Formula, Space group, System, experiment, Theory, Formation energy per atom [eV atom⁻¹]
HfY2N2Se2, I4_1/acd, -, -, r2SCAN meta-GGA, -2.01
Mn5Pt5Sb4 (manganese platinum antimonide), I-4, -, -, r2SCAN meta-GGA, -0.42
Ba7KSb3Te3, R3, -, -, r2SCAN+rVV10, -1.60
Ga2Ti4O9 (gallium titanium oxide), C2/c, -, -, r2SCAN meta-GGA, -2.83
K2Pb(OH)6 (potassium hexahydroxyplumbate), R-3, -, -, r2SCAN+rVV10, -1.31
NaCaSb (sodium calcium antimonide), P4/nmm, -, -, r2SCAN+rVV10, -0.82
Ce6SiO12, R-3, -, -, r2SCAN meta-GGA, -3.54
Ca2PaN3 (calcium protactinium nitride), C2/c, -, -, r2SCAN meta-GGA, -1.67
SrHfB2O6, R-3, -, -, r2SCAN meta-GGA, -3.21
CaIrAl2 intermetallic, Cmcm, -, -, r2SCAN meta-GGA, -0.77
Sb7Te, P3m1, -, -, r2SCAN+rVV10, 0.07
Ra6SbAs2, C2/m, -, -, r2SCAN+D4, -0.90
Gd6CrO12 (gadolinium chromium oxide), R-3, -, -, r2SCAN meta-GGA, -3.26
NaCl-type rubidium bromide, -, -, formation enthalpy = -394.59 kJ/mol (298 K), r2SCAN+rVV10, -1.98
ScH2I, Pcca, -, -, r2SCAN meta-GGA, -0.85
NiGaSn intermetallic, R-3m, -, -, DFT (PBEsol), -0.28
GeC11F24, P1, spin polarization neglected, -, rev-vdW-DF2, -1.22
Ni12Sb3As2, P2/m, -, -, r2SCAN+rVV10, -0.17
PdCd7Ag16Ge8S32, P1, -, -, r2SCANh, -0.45
GaSnI3 (gallium tin iodide), R-3, -, -, r2SCAN+rVV10, -0.39
Sn2GeO6, Pbcn, -, -, r2SCAN meta-GGA, -1.81
W2Pb intermetallic, I4/mmm, -, -, r2SCAN meta-GGA, 0.38
ordered In0.5Ga0.25Al0.25As, R3m, -, -, r2SCAN+rVV10, -0.41
MgSc8(SH)6Se2S8, C2, -, -, r2SCAN meta-GGA, -1.51
CuVO3 (copper vanadium oxide), C2/m, -, -, r2SCAN+U, -1.78
Fe3Ni6H8 (iron nickel hydride), C2/m, -, -, r2SCAN meta-GGA, 0.14
Sc2MoSi2 (scandium molybdenum silicide), Immm, -, -, r2SCAN meta-GGA, -0.62
WTeO6, Pn-3, -, -, r2SCAN+U+rVV10, -1.59
ScCo2B2 (scandium cobalt boride), I4/mmm, -, -, r2SCAN meta-GGA, -0.56
CuRh2O4, I41/amd, -, -, r2SCAN meta-GGA, -0.85
Hf4Zr9N14 (hafnium zirconium nitride), P-3m1, -, -, r2SCAN meta-GGA, -1.87
Nb4Sc4Ba7RbO24, P-43m, -, -, r2SCAN meta-GGA, -3.30